Computed values

Au6KRb3S5 (space group #157) by r2SCAN+rVV10 => field gradient Vzz (Rb) -2.20 ×10²¹ V/m², field gradient's asymmetry (Rb) 0.94, quadrupole coupling size (Rb) 7.11 MHz, highest NQR line (Rb) 4.05 MHz, field gradient Vzz (K) -1.41 ×10²¹ V/m², field gradient's asymmetry (K) 0.00
BaInSiH (space group P3m1) by r2SCAN shifted to the HSE06 gap => refractive index at 589 nm (across c) 4.66, refractive index at 589 nm (along c) 3.69
In2PbI6 (space group #146) by r2SCAN+rVV10 => field gradient Vzz (Pb) -0.30 ×10²¹ V/m², field gradient's asymmetry (Pb) 0.00
ZnCu2Zr (space group #216) by r2SCAN meta-GGA => nearest neighbours (Cu–Cu) 2.67 Å, nearest neighbours (Zr–Zn) 2.67 Å
Cr4Ac3LaO12 (space group #6) by r2SCAN+U => mean Bader charge (La) 2.15 e, mean Bader charge (Cr) 1.85 e, mean Bader charge (Ac) 2.27 e, mean Bader charge (O) -1.36 e
Sr3HfTi2O9 (space group P-3m1) by r2SCAN meta-GGA => bulk modulus 182 GPa
InPd3La2Ge4 (space group #115) by r2SCAN meta-GGA => nearest neighbours (Pd–Ge) 2.46 Å, nearest neighbours (In–Ge) 2.71 Å, nearest neighbours (La–Ge) 3.31 Å
full-Heusler MnRu2Sb by r2SCAN meta-GGA => net moment 0.0 μB/atom
Mo3Er2Si4 (space group #14) by r2SCAN meta-GGA => bulk modulus 170 GPa
Na2CuCO7S (space group #11) by r2SCAN meta-GGA => calculated least direct gap 1.53 eV
Co2Ti2Y (space group #139) by r2SCAN meta-GGA => energy of formation -0.2 eV/atom
CuNiZr (space group #107) by r2SCAN meta-GGA => resistivity times mean free path along worst axis 16.9 ×10⁻¹⁶ Ω m²